DFT results

r2SCAN predicts that LiAg$_{3}$O$_{2}$ (Pn$\bar{3}$m, #224) has a density of states within about 0.4 eV of the Fermi level of 0.473 states/eV per atom.

r²SCAN+SOC predicts that Ta2NbWGe2Si6 (I4mm) has a density of states within about 0.4 eV of the Fermi level of 0.252 states/eV per atom.

r2SCAN gives ordered Ta$_{0.25}$Nb$_{0.75}$VAl (Pmm2, #25) (+1% isotropic strain within the (001) plane) a density of states within about 0.4 eV of the Fermi level of 0.827 states/eV per atom, an energy relative to the unstrained cell of 2.963 meV/atom and a mean in-plane stress, positive in tension of 2.977 GPa.

HISS predicts that Y$_{6}$Co$_{4}$NiPd (I4/mmm, #139) (+2.4% strain along the [100] axis, no transverse cell relaxation) has a density of states within about 0.4 eV of the Fermi level of 0.472 states/eV per atom, a spin polarisation near the Fermi level of 12.57 %, a largest spin moment on one atom of 1.652 μB, an energy relative to the unstrained cell of 4.861 meV/atom and a uniaxial stress, positive in tension of 2.913 GPa.

r²SCAN+SOC predicts that Si$_{2}$GeC (C2/m, #12) has a density of states within about 0.4 eV of the Fermi level of 0.097 states/eV per atom.

r2SCAN gives WGe$_{5}$C$_{6}$ (C222, #21) (P = 12 GPa) a density of states within about 0.4 eV of the Fermi level of 0.309 states/eV per atom.

HISS gives Au$_{2}$InSn$_{7}$ (P1, #1) a density of states within about 0.4 eV of the Fermi level of 0.320 states/eV per atom.

vdW-DF3-opt1 gives HfPdSi (P$\bar{6}$m2, #187) a density of states within about 0.4 eV of the Fermi level of 0.390 states/eV per atom.

PBEsol predicts that TiAl3 (I4/mmm) (on the lattice of CrAl3) has a density of states within about 0.4 eV of the Fermi level of 0.490 states/eV per atom and a highest zone-centre vibration of the computed cell of 410.5 cm⁻¹.

optB86b-vdW predicts that TiMo$_{3}$S$_{5}$Se$_{3}$ (P3m1, #156) (same cell size and shape as TiSn$_{3}$S$_{5}$Se$_{3}$) has a density of states within about 0.4 eV of the Fermi level of 0.827 states/eV per atom, a spin polarisation near the Fermi level of 28.35 % and a largest spin moment on one atom of 1.874 μB.

HSE06 gives FeNiPd$_{7}$ (Fmm2, #42) a density of states within about 0.4 eV of the Fermi level of 0.379 states/eV per atom, a spin polarisation near the Fermi level of -43.37 %, a largest spin moment on one atom of 3.829 μB and an energy of mixing from Fe2Pd7 and Ni2Pd7 in the Fmmm structure of -6.973 meV/atom.

AM05 gives Fe3GaSi2 (P6/mmm) a density of states within about 0.4 eV of the Fermi level of 0.540 states/eV per atom and a largest spin moment on one atom of 1.540 μB.

vdW-DF3-opt1 predicts that Ba3GaO (Pm-3m) has a density of states within about 0.4 eV of the Fermi level of 0.811 states/eV per atom.

N12 predicts that MgNb$_{2}$O$_{5}$ (Cmcm, #63) (same cell size and shape as MgTi$_{2}$O$_{5}$) has a density of states within about 0.4 eV of the Fermi level of 0.338 states/eV per atom.

AM05 predicts that NbMo$_{2}$W (Ama2, #40) has a density of states within about 0.4 eV of the Fermi level of 0.747 states/eV per atom.

OFR2 predicts that Ru$_{2}$C (Pnnm, #58) has a density of states within about 0.4 eV of the Fermi level of 0.937 states/eV per atom.

r²SCAN+SOC gives Ca$_{3}$LaFe$_{4}$C$_{4}$ (I4mm, #107) (-1% isotropic strain within the (100) plane) a density of states within about 0.4 eV of the Fermi level of 0.721 states/eV per atom, an energy relative to the unstrained cell of 1.909 meV/atom and a mean in-plane stress, positive in tension of -1.880 GPa.

rev-vdW-DF2 gives IrAlO$_{4}$ (I4$_{1}$md, #109) a density of states within about 0.4 eV of the Fermi level of 0.347 states/eV per atom.

BEEF-vdW gives WO$_{2}$ (I4/mmm, #139) a density of states within about 0.4 eV of the Fermi level of 1.356 states/eV per atom and a highest zone-centre vibration of the computed cell of 530.6 cm⁻¹.

HSE06 gives ordered YHf$_{0.75}$Zr$_{0.25}$Sb (C2/m, #12) a density of states within about 0.4 eV of the Fermi level of 0.750 states/eV per atom and an energy of mixing from YZrSb and YHfSb in the I4/mmm structure of -2.081 meV/atom.

LDA predicts that NbS (P$\bar{6}$m2, #187) has a density of states within about 0.4 eV of the Fermi level of 0.562 states/eV per atom.

PBEsol predicts that Ni$_{4}$Mg$_{3}$In$_{5}$ (P$\bar{4}$3m, #215) has a density of states within about 0.4 eV of the Fermi level of 0.525 states/eV per atom, a shear modulus (Hill average) of 31.54 GPa, a Young's modulus (Hill average) of 83.64 GPa, an elastic constant C11 of 134.5 GPa, an elastic constant C12 of 52.97 GPa and an elastic constant C44 of 26.53 GPa.

r2SCAN gives Ge6MoWCo4 (I4/mmm) a density of states within about 0.4 eV of the Fermi level of 0.771 states/eV per atom.

r2SCAN predicts that CoPtAl$_{2}$ (P2$_{1}$, #4) has a density of states within about 0.4 eV of the Fermi level of 0.291 states/eV per atom, a spin polarisation near the Fermi level of -23.07 %, a highest zone-centre vibration of the computed cell of 395.6 cm⁻¹, a largest spin moment on one atom of 1.219 μB and an energy of mixing from PtAl and CoAl in the P213 structure of -29.45 meV/atom.